DFT results

r2SCAN predicts that Co₃Pd₄Ni (Pmm2) (under uniaxial strain of +0.5% in the [010] direction) has a magnetic moment of 1.0 μB/atom. r2SCAN+rVV10 gives Mn4C2PSe (P-6m2) a magnetic moment of 1.3 μB/atom. PBEsol gives Rh₅Ni₄ (C2/m) (remark: doubtful) a magnetic moment of 0.3 μB/atom. r2SCAN+rVV10 predicts that Co₂Ga₂S₅ (P6₃/mmc) has a magnetic moment of 0.2 μB/atom.